Calculated properties

With GFN1-xTB (tight binding), we obtain for wurtzite boron monophosphide (space group P63mc) (biaxially strained by -3% in the (0001) plane, cell otherwise fixed) an energy relative to the unstrained cell of 31.74 meV/atom and a mean in-plane stress, positive in tension of -15.12 GPa.
With GGA-PBEsol, we obtain for Rh3In (space group Pm-3m) a volume of 15 Å³/atom.
Calculations on Ba2 Zn1 (space group Amm2) with PET-OMat-S (machine-learned potential) (remark: doubtful: it relaxed to a cell whose proportions differ from the given one's by over 8%) yield a shear modulus (Hill average) of 5.92 GPa, a Young's modulus (Hill average) of 15.11 GPa, a Poisson's ratio (Hill average) of 0.276, a longitudinal speed of sound in a polycrystal of 2.212 km/s, a transverse speed of sound in a polycrystal of 1.229 km/s and an elastic Debye temperature of 112.1 K.
With r²SCAN, we obtain for CaBi2TiO6 (space group R3) a volume of 14 Å³/atom.